Ge2As2Te5 in P-3m1 (-1.6% biaxial strain in the (10-10) plane) was studied in r2SCAN+rVV10, where its lowest zone-centre optic mode frequency (negative when imaginary) equals -82.57 cm^-1.
Ni3CuRh2 in Cmmm was studied in GGA-PBEsol, where its lowest zone-centre optic mode frequency (negative when imaginary) equals -76.36 cm^-1.
Within SevenNet-0 (machine-learned potential), ordered In0.5Ga0.5As0.75Sb0.25 in P3m1 (at 1.5 GPa) is found to have a lowest zone-centre optic mode frequency (negative when imaginary) of 27.50 cm^-1.
NbHf2Te2 in I4/mmm was studied in r2SCAN+D3(BJ), where its lowest zone-centre optic mode frequency (negative when imaginary) equals 51.39 cm^-1.
Ga4InAgS4Se4 in P-42m (+1.5% shear strain between [110] and [001]) was studied in PET-OMAD-S (machine-learned potential), where its lowest zone-centre optic mode frequency (negative when imaginary) equals 27.90 cm^-1.
tetragonal CHN in I4mm (at 6 GPa) was studied in r2SCAN+D3(BJ), where its lowest zone-centre optic mode frequency (negative when imaginary) equals 326.0 cm^-1.
SiF4 in I-43m (at 6 GPa) was studied in HSE06+D3, where its lowest zone-centre optic mode frequency (negative when imaginary) equals 205.6 cm^-1.
Within MACE-MPA-0 (machine-learned potential), ordered Mg0.2Hg0.8Se0.8Te0.2 in I-4m2 is found to have a lowest zone-centre optic mode frequency (negative when imaginary) of 19.76 cm^-1.